With r2SCAN on HSE06 geometries, we obtain for the (Zr_{La} + Oᵢ) complex in hexagonal lanthanum(III) oxide [No. 164] (charge +2, spin 1/2, about C1 symmetry, nucleus: La with 8 O at 2.30 to 2.88 Å, 2.88 Å from the atom with the most spin) (remark: the isotropic part lacks core polarization) a ¹³⁹La isotropic hyperfine coupling constant of -12.3 MHz and an anisotropic ¹³⁹La hyperfine coupling constant b (A∥ = a + 2b) of -1.17 MHz.